Calculated properties

According to MACE-MPA-0 (machine-learned potential), AuAlS2 [P42/m] has a B_0 of 8 GPa.
At the PBEsol level, PtIn5 [No. 11] shows a B_0 of 62 GPa.
At the PBEsol level, MgAgBi [No. 216] shows a B_0 of 59 GPa.
At the PET-OMat-S (machine-learned potential) level, CoNiCu6Al4 [No. 12] shows a B_0 of 126 GPa.
According to PBEsol, MgSc2Ni [No. 123] has a B_0 of 65 GPa.
According to SevenNet-l3i5+D3(BJ) (machine-learned potential), Cs2AgAuF6 [I4/mmm] has a B_0 of 20 GPa.
At the PET-OMat-S (machine-learned potential) level, MnAl3 [No. 136] shows a B_0 of 98 GPa.
According to PET-OMat-S (machine-learned potential), GaAl2P2As [No. 119] has a B_0 of 74 GPa.